Simulation summary

Crystal  Symmetry  Case  Functional  Remark  Result
BaPd2PAs  P4mm  +4.5% shear strain between [001] and [100]  BLYP  -  density of states within about 0.2 eV of the Fermi level 0.306 states/eV per atom; energy relative to the unstrained cell 2.583 meV/atom; shear stress 0.703 GPa
W6GaAl  Pm-3  -  AM05  -  density of states within about 0.2 eV of the Fermi level 0.395 states/eV per atom
AgTe3  Im-3m  -  DFT (PBEsol)  doubtful  density of states within about 0.2 eV of the Fermi level 0.388 states/eV per atom; mean Fermi velocity 8.399 10⁵ m/s
TaV2NbSi4  Pmmm  under 4 GPa  DFT (PBEsol)  -  density of states within about 0.2 eV of the Fermi level 0.620 states/eV per atom
La2PdNiSi4  Amm2  -  TPSS  -  density of states within about 0.2 eV of the Fermi level 0.418 states/eV per atom
Hf2TaNbN4  P2/m  under 8 GPa  DFT (PBEsol)  -  density of states within about 0.2 eV of the Fermi level 0.327 states/eV per atom
Nb2AsP  Imm2  -0.8% biaxial strain in the (001) plane  WC  -  density of states within about 0.2 eV of the Fermi level 0.179 states/eV per atom
GaInN2  P4/mmm  at 3 GPa  DFT-LDA  doubtful  density of states within about 0.2 eV of the Fermi level 0.099 states/eV per atom
CaHfAg2Sn4  P4/mmm  -0.5% [110] uniaxial strain  DFT (PBE)  -  density of states within about 0.2 eV of the Fermi level 0.415 states/eV per atom; energy relative to the unstrained cell 0.158 meV/atom; uniaxial stress, positive in tension -0.423 GPa
Pb2ZnSn2Te5  P4mm  -  DFT (PBEsol)  doubtful  density of states within about 0.2 eV of the Fermi level 0.286 states/eV per atom
Ti4Si3Ge  P2/m  -  DFT (PBEsol)  -  density of states within about 0.2 eV of the Fermi level 0.545 states/eV per atom
WMoCSi  P3m1  under biaxial strain of -2% in the (0001) plane  DFT (PBEsol)  -  density of states within about 0.2 eV of the Fermi level 0.423 states/eV per atom; mean Fermi velocity 4.183 10⁵ m/s; energy relative to the unstrained cell 16.95 meV/atom; mean in-plane stress, positive in tension -10.38 GPa
TaTiSi4  Amm2  -  DFT (PBE)  -  density of states within about 0.2 eV of the Fermi level 0.429 states/eV per atom
NbWS4  -  2D form  DFT (PBE)  -  density of states within about 0.2 eV of the Fermi level 0.454 states/eV per atom
ReMoO6  P4/mmm  at 7.5 GPa  vdW-DF-cx  -  density of states within about 0.2 eV of the Fermi level 0.154 states/eV per atom
WReS4  P-6m2  -  r2SCAN meta-GGA  -  density of states within about 0.2 eV of the Fermi level 0.378 states/eV per atom; spin polarisation near the Fermi level 71.69 %; largest spin moment on one atom 0.806 μB